tetragonal FrK2NbO4 [I-42m] was studied in DFT-PBEsol, where its E_f equals -2.20 eV/atom.